orthorhombic SrAgGa₃ (space group Cmcm) was studied in r2SCAN meta-GGA, where its distance between the nearest silver and gallium atoms equals 2.61 Å, its nearest-neighbour Ga–Ga distance equals 2.62 Å and its distance between the nearest strontium and gallium atoms equals 3.27 Å.
hexagonal La₃RhIn₃Pb₂ (space group P-62m) was studied in r2SCAN meta-GGA, where its distance between the nearest rhodium and indium atoms equals 2.91 Å, its distance between the nearest lanthanum and rhodium atoms equals 3.02 Å and its distance between the nearest indium and lead atoms equals 3.14 Å.
orthorhombic MnRu (space group Pnma) was studied in r2SCAN meta-GGA, where its distance between the nearest manganese and ruthenium atoms equals 2.63 Å.
Within r2SCAN+rVV10, monoclinic Ga₂TeS₂ (space group Cc) is found to have a distance between the nearest gallium and sulfur atoms of 2.21 Å and a distance between the nearest gallium and tellurium atoms of 2.60 Å.
RaCmCl5 (space group C2/c) was studied in r2SCAN+rVV10, where its nearest-neighbour distance d(Cm–Cl) equals 2.76 Å and its distance between the nearest radium and chlorine atoms equals 3.24 Å.
Within r2SCAN+U+rVV10, triclinic K₂CeCuCl₈ (space group P-1) is found to have a distance between the nearest copper and chlorine atoms of 2.21 Å, a distance between the nearest cerium and chlorine atoms of 2.59 Å and a distance between the nearest potassium and chlorine atoms of 3.05 Å.
cubic Y₄Ga₁₂Ge (space group Im-3m) was studied in r2SCAN meta-GGA, where its nearest-neighbour Ga–Ga distance equals 2.72 Å, its distance between the nearest gallium and germanium atoms equals 2.72 Å and its distance between the nearest yttrium and gallium atoms equals 3.08 Å.
Rb2TaPd3S6 (space group Fmmm) was studied in r2SCAN meta-GGA, where its distance between the nearest palladium and sulfur atoms equals 2.35 Å, its distance between the nearest tantalum and sulfur atoms equals 2.47 Å and its distance between the nearest rubidium and sulfur atoms equals 3.25 Å.
orthorhombic KCdPuTe₃ (space group Cmcm) was studied in r2SCAN+rVV10, where its distance between the nearest cadmium and tellurium atoms equals 2.79 Å, its distance between the nearest plutonium and tellurium atoms equals 3.16 Å and its distance between the nearest potassium and tellurium atoms equals 3.54 Å.
Within r2SCAN meta-GGA, tetragonal Y₂IrInC (space group P4/mmm) is found to have a distance between the nearest iridium and carbon atoms of 1.95 Å, a distance between the nearest yttrium and carbon atoms of 2.53 Å and a distance between the nearest yttrium and indium atoms of 3.20 Å.
monoclinic YAg₃Sc₂Se₆ (space group C2/m) was studied in r2SCAN meta-GGA, where its distance between the nearest scandium and selenium atoms equals 2.73 Å, its distance between the nearest silver and selenium atoms equals 2.80 Å and its distance between the nearest yttrium and selenium atoms equals 2.86 Å.
monoclinic La₆AsP₅ (space group C2/m) was studied in r2SCAN+rVV10, where its distance between the nearest lanthanum and phosphorus atoms equals 3.01 Å and its distance between the nearest lanthanum and arsenic atoms equals 3.06 Å.